- α-cristobalite SiO2(101) slab bearing 4.9 single silanols (≡Si-OH) per square nanometer of surface, band of the O-H stretch of hydrogen-bonded OH bonded to Si (one mode per cell) at the reacting site after the step O-HfCl(OH)2* + H2O → O-Hf(OH)3* + HCl (earlier: HfCl4 binds at O-H and loses Cl as HCl, then H2O replaces the grafted group's Cl with OH, releasing HCl (twice)), simulation cell of 1.6 nm²: r2SCAN+rVV10 (remark: not checked against measurements; the product may have lower forms) out-of-plane IR intensity per cell 190 km/mol
- H-passivated Si(100)-2×1 surface made up of H–Si–Si–H dimers, band of the bend of SiH bonded to three Si (2 modes per cell) at the reacting site before the step Si-H* + B2H6 → Si-B2H5* + H2, simulation cell of 1.2 nm²: rev-vdW-DF2 (remark: not checked against measurements) out-of-plane IR intensity per cell 0.2 km/mol